Experiment gives unstrained BeO (β, P42/mnm) a = 4.75, c = 2.74 Å (high-temperature phase, prepared at 2100 C, X-ray diffraction). Experiment gives unstrained BeO (β, tetragonal, P42/mnm) a density of 2.69 g/cm³ (theoretical density, high-temperature phase).
Q: What does r2SCAN meta-GGA give for BeO (space group P42/mnm) (+1% uniaxial strain along [001])?
A: The unit-cell parameter a is 4.601 angstrom, the c-axis length is 2.712 angstrom, the D_calc is 2.893 g/cm³, the mean distance to the closest neighbouring atom is 1.621 angstrom, the distance from beryllium to the closest atom in its first coordination shell is 1.621 angstrom and the distance from beryllium to the furthest atom in its first coordination sphere is 1.674 angstrom.